{"compound": "clean W(110)", "system": "reaction BuCCH → C6H9* + H* (by C-H scission; BuCCH = 1-hexyne), 1.13 nm² cell", "method": "r²SCAN+rVV10", "Bader net atomic charge of the reacting W at the saddle point [e]": 0.46, "Bader net atomic charge of the reacting C at the saddle point [e]": -0.89, "Bader net atomic charge of the reacting H at the saddle point [e]": -0.13}